With LDA, we obtain for Y31NbAg32 (space group Im-3m) an energy of formation of -0.33 eV per atom.
Calculations on Sr3Ag2Ga9 (space group Immm) with r²SCAN yield a theoretical band gap of 0.00 eV.
With r²SCAN, we obtain for hexagonal YPdAl (space group P-62m) a net moment of 0.00 μB per atom.
Calculations on the Va_O defect in anti-K2NiF4-type Bi₂Ca₄O with r²SCAN+rVV10, against HSE06's band edges yield a defect's donor level, below the conduction-band bottom of 0.64 eV and a defect's deepest level, from the nearer band edge of 0.64 eV.
Calculations on MgZrMo3O12 (space group Pna21) with r²SCAN yield a bulk modulus of 30 GPa.
With r²SCAN, against HSE06's band edges, we obtain for the Mn_Al defect in monoclinic aluminum tantalate (space group #12) a defect's donor level, below the conduction-band bottom of 2.85 eV, a defect's acceptor level, above the valence-band top of 4.01 eV and a defect's deepest level, from the nearer band edge of 2.85 eV.
Calculations on 2H-gallium(II) sulfide with an optimally tuned hybrid (PBE-based) yield a tuned share of exact exchange at short range of 28.0 % and a spread of the Wannier function that it's tuned on of 2.27 Å².
With r²SCAN+rVV10, we obtain for the orthorhombic ordered Hg₀.₂₅Zn₀.₇₅Se (210) surface (space group #31) a surface energy of 0.43 J/m².
With r²SCAN, we obtain for hexagonal Al₁₀Mn₃ (space group #194) a mean energy of a set of vacancies of 1.21 eV.
With r²SCAN+U+rVV10, we obtain for monoclinic I₃LiMn (space group #12) a shear modulus of 6 GPa and a Young's modulus of 15 GPa.
Calculations on rhombohedral CdIn₄SSb₄ (space group #160) with HSE06 yield a theoretical least direct gap of 0.28 eV and a theoretical band gap with spin-orbit coupling of 0.00 eV.
Calculations on an isolated Sn solute atom in orthorhombic Ru₅Si₃ (space group #55) with r²SCAN yield a heat of solution of Sn of 0.56 eV, a heat of solution of Sn at saturation of 0.82 eV and a change of volume by one atom of Sn of 8.2 Å³.